DFT results

## Li₂Sn(OH)₆(011) surface (P2₁/c, monoclinic), top layer a half layer of H, then Li
r²SCAN results
γ_surf: 0.37 J/m2

## β-Si₃N₄, C_N defect, crystallographic site 2c: x/a = 1/3, y/b = 2/3, z/c = 0.25
HSE06 results
full width at half maximum of the emission band at 300 K for electron capture at charge 0: 0.71 eV

## Tl₄V₂O₇(0001) surface (P-3m1, trigonal), top layer Tl, then 3 O
r²SCAN results
γ_surf: 0.21 J/m2

## Mg3TeO6 (R-3), Li on Mg's site
HSE06 results
ε(0/−) − Ev: 1.04 eV
Ec − ε(0/−): 4.06 eV